Computed values

When orthorhombic ZrTaSiGe in No. 47 (under 12 GPa pressure) is calculated with revTPSS, the D(E) averaged from about 0.2 eV below to about 0.2 eV above E_F is 0.436 states/eV per atom.
When hexagonal AgIn intermetallic in No. 187 (under uniaxial strain of +1.5% in the [11-20] direction) is calculated with r²SCAN, the D(E) averaged from about 0.2 eV below to about 0.2 eV above E_F is 0.281 states/eV per atom, the ⟨v_F⟩ is 11.62 10⁵ m/s, the strain energy per atom is 1.199 meV/atom and the stress along the uniaxial loading direction (positive for tension) is 0.956 GPa.